compound; symmetry; system; method; remark; result
europium ruthenium hydride Eu2RuH6; Fm-3m; (111) surface plane; r²SCAN+rVV10; -; ionization potential 1.62 eV
ordered Hf0.5Ti0.5O2; P2/c; H interstitial defect; the study of a defect (r²SCAN, against HSE06's band edges, with one trapped carrier's self-interaction removed); -; defect's formation energy in mid-gap, under the growth that favours it 0.11 eV
Fe2IrAl2; I4/mmm; (107) surface; r²SCAN; -; surface energy 2.21 J/m2
rubidium thulium zirconium selenide RbTmZrSe4; P-1; -; HSE06; 4f levels left out; theoretical least direct gap 1.99 eV
Sc12Hf11WN24; P-3m1; -; r²SCAN; -; formation energy -2.03 eV/atom
Pb4PtIr3O14; R-3m; (0001) surface; PBEsol; -; surface energy 1.19 J/m2
intermetallic Zr2Fe3Ni(21-31); R-3m; -; r²SCAN; -; work function 3.67 eV
magnesium scandium aluminum oxide MgSc4Al6O16; C2/m; -; PBE0; -; "theoretical least direct gap 6.95 eV; density 3.42 g/cm³; energy above competing phases 35 meV/atom"
LiCaPr5C2Br10; Cm; -; r²SCAN; -; "shear modulus 14 GPa; Young's modulus 36 GPa"
W(AsO3)(AsO4); C2; -; r²SCAN+U; -; volume 14.6 Å³/atom
silver cobalt selenide AgCo2Se4; Fd-3m; -; r²SCAN+rVV10; -; bulk modulus 97 GPa
ordered Ba0.2Sr0.8O; R-3m; -; r²SCAN; -; theoretical least direct gap 3.16 eV